monoclinic Ge5P6 [P21/m] | DFT-HSE06 | formation energy from the elements 0.00 eV per atom